Calculated properties

According to transition-state theory on r2SCAN+rVV10, the reaction O-[C6H15Si]* + Hf(NMe2)4 → O-Hf(NMe2)3* + [C6H15Si]NMe2 (Hf(NMe2)4 = tetrakis(dimethylamido)hafnium) at a full inhibitor layer of butyl(dimethylamino)dimethylsilane (bound by SiMe2(nBu)(NMe2) + H* → SiC6H15* + C2H7N; 2.1 per nm²), less one molecule per cell, on amorphous SiO2 with 4.1 OH per 100 Å² of surface (1.45 nm² cell, gas at 10 Pa) (remark: not checked against measurements; an unconfirmed saddle; one patch of a glass that a learned potential made; the slab has a lower form; with estimated vibrations) has a common logarithm of the net per-site reaction rate in s⁻¹ at 150 °C, competition from other reactions ignored of -16.2, a common logarithm of the net per-site reaction rate in s⁻¹ at 250 °C, competition from other reactions ignored of -14.1 and a common logarithm of the net per-site reaction rate in s⁻¹ at 350 °C, competition from other reactions ignored of -12.7.

According to transition-state theory on rev-vdW-DF2//r2SCAN+rVV10, the reaction O-H* + HfCpCl3 → O-HfCl3* + CpH (HfCpCl3 = trichloro(cyclopentadienyl)hafnium) at a full inhibitor layer of (dimethylamino)trimethylsilane (bound by SiMe3(NMe2) + H* → SiC3H9* + C2H7N; 2.5 per nm²), less one molecule per cell, on amorphous HfO2 with 6.7 OH per nm² (1.19 nm² cell, gas at 10 Pa) (remark: not checked against measurements; one patch of a glass that a learned potential made; with estimated vibrations) has a common logarithm of the net per-site reaction rate in s⁻¹ at 150 °C, competition from other reactions ignored of -3.0, a common logarithm of the net per-site reaction rate in s⁻¹ at 250 °C, competition from other reactions ignored of -3.0 and a common logarithm of the net per-site reaction rate in s⁻¹ at 350 °C, competition from other reactions ignored of -3.0.

According to transition-state theory on r2SCAN+rVV10, the reaction Hf(MeCp)2Me(OMe) → Hf(MeCp)2(OMe)* + Me* (Hf(MeCp)2Me(OMe) = methoxo(methyl)bis(methylcyclopentadienyl)hafnium) at a full inhibitor layer of acetic acid (bound by AcOH → C2H3O2* + ½ H2; 7.6 per nm²) on Ru (0001), bare (1.57 nm² cell, gas at 10 Pa) (remark: not checked against measurements; a surface atom is drawn up, over an unknown barrier; from a constrained structure, not a true saddle; the final products' energy is unknown; with estimated vibrations) has a common logarithm of the net per-site reaction rate in s⁻¹ at 150 °C, competition from other reactions ignored of -62.1, a common logarithm of the net per-site reaction rate in s⁻¹ at 250 °C, competition from other reactions ignored of -51.1 and a common logarithm of the net per-site reaction rate in s⁻¹ at 350 °C, competition from other reactions ignored of -43.6.

According to transition-state theory on rev-vdW-DF2//r2SCAN+rVV10, the reaction Mo(PhEt)2 → C16H19Mo* + H* (by C-H scission; Mo(PhEt)2 = bis(ethylbenzene)molybdenum) at a full inhibitor layer of aniline (bound by aniline → C6H6N* + ½ H2; 2.6 per nm²), less one molecule per cell, on Mo (110), bare (1.54 nm² cell, gas at 10 Pa) (remark: not checked against measurements; a spectator ligand has slipped on or left its metal; a structure isn't fully relaxed; with estimated vibrations) has a common logarithm of the net per-site reaction rate in s⁻¹ at 150 °C, competition from other reactions ignored of 4.2, a common logarithm of the net per-site reaction rate in s⁻¹ at 250 °C, competition from other reactions ignored of 4.1 and a common logarithm of the net per-site reaction rate in s⁻¹ at 350 °C, competition from other reactions ignored of 4.1.

At the transition-state theory on r2SCAN+rVV10 level, the reaction [C4H9O3P]H* + Ru(EtCp)2 → [C4H9O3P]Ru(EtCp)* + EtCpH (Ru(EtCp)2 = bis(ethylcyclopentadienyl)ruthenium) at a full inhibitor layer of butylphosphonic acid (bound by BuPO3H2 → PC4H10O3* + ½ H2; 5.4 per nm²) on bare Cu(111) (1.48 nm² cell, gas at 10 Pa) (remark: not checked against measurements; from a constrained structure, not a true saddle; the final products' energy is unknown; with estimated vibrations) shows a common logarithm of the net per-site reaction rate in s⁻¹ at 150 °C, competition from other reactions ignored of -75.7, a common logarithm of the net per-site reaction rate in s⁻¹ at 250 °C, competition from other reactions ignored of -61.3 and a common logarithm of the net per-site reaction rate in s⁻¹ at 350 °C, competition from other reactions ignored of -51.5.

At the transition-state theory on rev-vdW-DF2//r2SCAN+rVV10 level, the reaction [C2H4S2]H* + MoCl5 → [C2H4S2]MoCl4* + HCl at a full inhibitor layer of 1,2-ethanedithiol (bound by ethanedithiol + NH2* → C2H5S2* + NH3; 3.4 per nm²) on a-Si3N4 with 4.3 NH2/nm² and 4.3 NH/nm² (1.16 nm² cell, gas at 10 Pa) (remark: not checked against measurements; its edge-sharing tetrahedra may be unusually reactive; one patch of a glass that a learned potential made; the reference layer relaxed to a lower form; the slab has a lower form; with estimated vibrations) shows a common logarithm of the net per-site reaction rate in s⁻¹ at 250 °C, competition from other reactions ignored of 1.7, a common logarithm of the net per-site reaction rate in s⁻¹ at 400 °C, competition from other reactions ignored of 1.2 and a common logarithm of the net per-site reaction rate in s⁻¹ at 550 °C, competition from other reactions ignored of 0.9.

According to transition-state theory on rev-vdW-DF2//r2SCAN+rVV10, the reaction Hf(NEtMe)4 → C12H31HfN4* + H* (by C-H scission; Hf(NEtMe)4 = tetrakis(ethylmethylamido)hafnium) at a full inhibitor layer of acetic acid (bound by AcOH → C2H3O2* + ½ H2; 7.4 per nm²), less one molecule per cell, on W (110), bare (1.48 nm² cell, gas at 10 Pa) (remark: not checked against measurements; an unconfirmed saddle; assumes that the H is carried off; with estimated vibrations) has a common logarithm of the net per-site reaction rate in s⁻¹ at 150 °C, competition from other reactions ignored of -24.6, a common logarithm of the net per-site reaction rate in s⁻¹ at 250 °C, competition from other reactions ignored of -21.3 and a common logarithm of the net per-site reaction rate in s⁻¹ at 350 °C, competition from other reactions ignored of -19.0.

At the transition-state theory on optB88-vdW//r2SCAN+rVV10 level, the reaction O-H* + Ru(EtCp)2 → O-Ru(EtCp)* + EtCpH (Ru(EtCp)2 = bis(ethylcyclopentadienyl)ruthenium) at a full inhibitor layer of acetic acid (bound by AcOH + OH* → C2H3O2* + H2O; 5.4 per nm²), less one molecule per cell, on amorphous Al2O3 with 7.2 OH per 100 Å² of surface (1.11 nm² cell, gas at 10 Pa) (remark: not checked against measurements; from a constrained structure, not a true saddle; one patch of a glass that a learned potential made; the reference layer relaxed to a lower form; the slab has a lower form; with estimated vibrations) shows a common logarithm of the net per-site reaction rate in s⁻¹ at 150 °C, competition from other reactions ignored of -19.1, a common logarithm of the net per-site reaction rate in s⁻¹ at 250 °C, competition from other reactions ignored of -15.9 and a common logarithm of the net per-site reaction rate in s⁻¹ at 350 °C, competition from other reactions ignored of -13.7.